compound & symmetry & case & method & remark & result \\
\hline
TiNbC2 & R-3m & (0001) face, terminated by half a layer of Ti over C & DFT (r2SCAN) & - & directionally averaged tensile surface stress -1.2 N/m \\
ZrO2 & P42/nmc & Ca_Zr, in the growth that favours it most & r²SCAN with HSE06 band edges & further charges may be stable & charge-state 0 formation energy (E_F at the VB maximum) 3.46 eV; charge-state -2 formation energy (E_F at the VB maximum) 6.04 eV \\